First-principles data

Task: estimate the B3LYP-D4/C-PCM result for the third intermediate in the aqueous cleavage of the B-N bond of B(NH2)2-NHB(NH2)2 (a cluster model of boron nitride) by HF2⁻ (3 further explicit waters, etchant at 1 mol/L, associative path; at this point: adduct).
Answer: B–N distance to the leaving group 1.629 Å, length of the new B-F bond 1.470 Å and bond angle between the newly attached and departing groups 102 deg